At the r2SCAN+rVV10//rev-vdW-DF2 level, dissociation of adsorbed SiH3OC(CH3)(CHC(CH3)(O)) into adsorbed acetylacetonate (acac) and adsorbed SiH3 on the Ni/Si-terminated (111) surface of NiSi (acac: acetylacetonate) (remark: not checked against measurements; a lower, chelated state may have been missed) shows an energy change of the surface reaction, each species adsorbed on its own of -1.00 eV. At the PBEsol ΔSCF on r2SCAN+rVV10 geometries level, a Hf atom (in C9H24HfN3; bonded to 3 N, and to 2 N of the surface) of the adsorbed product of the step N-H* + Hf(NEtMe)4 → N-Hf(NEtMe)3* + HNEtMe on NH2- and H-passivated Si(100)-2×1 (one of each per dimer, NH2 lining one side of the row and H the other) (adsorbate coverage of 0.85 per nm²) (remark: its lab check passed, but had no case like this; its calibration, in a metal, may not carry over; the product may have lower forms; less sure, as electrons probably drifted into a level that the hole pulls down; less sure for a transition metal in a compound) shows a Hf 4f7/2 core-level binding energy (CLBE, from the surface's pre-adsorption vacuum level, aligned to one measured peak) of 18.98 eV. At the RPBE level, interstitial O at the coincidence interface of RuAl(110) with N-terminated TiN(111) (one solute atom per 1.64 nm², matched at 13:21 surface cells, rotated by 11.3°, TiN strained by 1.7% and -1.2%) (remark: the same calculation in r2SCAN missed its lab check; an idealized interface, with no sites tried inside the TiN) shows a change in ideal work of separation per segregant atom, Rice-Wang thermodynamic model, segregant on the TiN fracture surface (negative if embrittling) of 0.03 eV. At the transition-state theory on r2SCAN+rVV10 level, the reaction WF6 → WF5* + F* at a full inhibitor layer of acetic acid (bound by AcOH + OH* → C2H3O2* + H2O; 5.4 per nm²), less one molecule per cell, on amorphous Al2O3 with 7.2 OH per 100 Å² of surface (at a gas pressure of 10 Pa, in a 1.11 nm² simulation cell) (remark: not checked against measurements; a higher saddle may lie on the way; a product has no bond to the surface, and might desorb; a surface atom is drawn up, over an unknown barrier; from a constrained structure, not a true saddle; one patch of a glass that a learned potential made; the reference layer relaxed to a lower form; the slab has a lower form; the top may be a constrained point on the way into the layer; with estimated vibrations) shows a log10 of the net rate per site in s⁻¹ at 250 °C, ignoring competing reactions of -20.1, a log10 of the net rate per site in s⁻¹ at 400 °C, ignoring competing reactions of -15.7 and a log10 of the net rate per site in s⁻¹ at 550 °C, ignoring competing reactions of -13.2. At the r2SCAN+rVV10 level, the reaction Zr(PMe3)2* + 4 F* → ZrF4(PMe3)2(g) at the added Zr atom (originally bonded to 6 F) on β-ZrF4(100) with one added ZrF4 unit (1.54 nm² cell) (remark: not checked against measurements; a state may be metastable) shows an energy change on desorption of the etch product of 3.04 eV. According to rev-vdW-DF2, the sublimation 1/2 Ga2(C7H10NO)2(Me)4(s) → GaC9H16NO(g) (C7H10NO has SMILES [O-]N=C1CC2CCC1C2) (molecular crystal, space group C2/c, 2 formula units per primitive cell) (remark: this method missed its lab check on differences between like compounds; this functional's sublimation energies depend on the pseudopotentials) has an electronic energy change on sublimation (no vibrational terms) of 164.7 kJ mol⁻¹ and a latent heat of sublimation at 298 K, estimated by subtracting 2RT from the static energy of 159.7 kJ mol⁻¹. At the transition-state theory on r2SCAN+rVV10 level, the etch step (*N)2(*NH)SiH + H2O(g) → (*N)2(*NH)Si(OH) + H2(g) (H2O replacing H) on β-Si3N4(0001) with 6.0 NH2 and 6.0 NH per nm² (1.50 nm² cell) (remark: this method missed its lab check on barriers) shows a log10 of the elementary-step rate per free surface site in s⁻¹ from the gas at p = 1 Torr and T = 25 °C of -22.2, a log10 of the elementary-step rate per free surface site in s⁻¹ from the gas at p = 1 Torr and T = 250 °C of -11.7, a log10 of the elementary-step rate per free surface site in s⁻¹ from the gas at p = 1 Torr and T = 600 °C of -6.0, a log10 k (k in s⁻¹, reaction from the adsorbed state, 25 °C) of -20.8, a log10 k (k in s⁻¹, reaction from the adsorbed state, 250 °C) of -6.3 and a log10 k (k in s⁻¹, reaction from the adsorbed state, 600 °C) of 1.4. According to transition-state theory with Eckart tunneling on CCSD(T)//ωB97X-D3(BJ), the gas-phase formation of SiH2IOCH3 and HI from SiH2I2 and CH3OH by protonolysis (remark: the same calculation in ωB97M-V missed its lab check on rates; a lower saddle may exist; its basis overbinds saddles with such heavy atoms, so the barrier is probably too low) has a common logarithm of the high-pressure limiting rate coefficient in cm³ molecule⁻¹ s⁻¹ at 100 °C of -21.8, a common logarithm of the high-pressure limiting rate coefficient in cm³ molecule⁻¹ s⁻¹ at 200 °C of -20.2, a common logarithm of the high-pressure limiting rate coefficient in cm³ molecule⁻¹ s⁻¹ at 300 °C of -19.2 and a common logarithm of the high-pressure limiting rate coefficient in cm³ molecule⁻¹ s⁻¹ at 400 °C of -18.5. At the B2GP-PLYP-D3(BJ)//ωB97X-D3(BJ) level, the gas-phase dissociative ionization e⁻ + VCl3(OEt) → VCl2(OEt) + Cl⁺ + 2 e⁻ (remark: not checked against measurements) shows a thermochemical onset at 0 K of 16.29 eV. According to harmonic transition-state theory on optB88-vdW//rev-vdW-DF2, the surface step MoO2Br2* + H* ⟶ MoO2Br* + HBr* on tetragonal MoSi2(112) terminated by Si (remark: the same calculation in rev-vdW-DF2 missed its lab check on barriers) has a common logarithm of the rate constant of the forward reaction in s⁻¹ per site, at 200 °C and unit coverages of 0.6, a common logarithm of the rate constant of the forward reaction in s⁻¹ per site, at 300 °C and unit coverages of 2.9 and a common logarithm of the rate constant of the forward reaction in s⁻¹ per site, at 400 °C and unit coverages of 4.5. According to rev-vdW-DF2, CH2CHCH2(ads) → CH2CHCH(ads) + H(ads) on CoSi2(111) (Si termination, Si precoverage 16.1 nm⁻²) (A = 1.12 nm²) (remark: this method missed its lab check on clean surfaces' barriers; the clean surface was searched harder than the layer) has a coverage-induced shift of the transition-state energy from its clean-surface value, both relative to the gas phase of 0.17 eV. According to rev-vdW-DF2, the reaction Mo(NH)I3* → Mo(NH)I2* + I* on Mo/N-terminated β-Mo2N(001) (remark: the program warned about an electronic state) has a d(Mo–I) at the transition state for the bond being cleaved of 3.20 Å, an imaginary frequency of the transition state (magnitude, rigid slab) of 24 cm^-1, a net Bader charge of the adsorbate at the transition state of -1.12 e and a ΔE_ZPE‡ for the forward reaction of -0.01 eV.